Cs2TiBrICl4 [I4mm] | PET-MAD-S 1.6+D3(BJ) (machine-learned potential) | modulus of rigidity (Hill average): 7.44 GPa | Young's modulus E in the Hill approximation: 19.12 GPa | single-crystal elastic constant C11: 26.16 GPa | single-crystal elastic constant C12: 8.47 GPa | single-crystal elastic constant C13: 11.98 GPa | single-crystal elastic constant C33: 17.40 GPa
Sn2Si3C4Ge [P3m1] | PET-OMat-S (machine-learned potential) | modulus of rigidity (Hill average): 82.92 GPa | Young's modulus E in the Hill approximation: 205.0 GPa | single-crystal elastic constant C11: 230.5 GPa | single-crystal elastic constant C12: 70.30 GPa | single-crystal elastic constant C13: 67.36 GPa | single-crystal elastic constant C33: 302.5 GPa
Ni3PdSi4 [Pm] | MACE-MPA-0 (machine-learned potential) | modulus of rigidity (Hill average): 69.70 GPa | Young's modulus E in the Hill approximation: 182.4 GPa | Poisson's ratio from the Hill-averaged bulk and shear moduli: 0.308
GeSb2SeTe3 [R3m] | LDA | modulus of rigidity (Hill average): 27.40 GPa | Young's modulus E in the Hill approximation: 67.80 GPa | single-crystal elastic constant C11: 94.04 GPa | single-crystal elastic constant C12: 24.11 GPa | single-crystal elastic constant C13: 28.47 GPa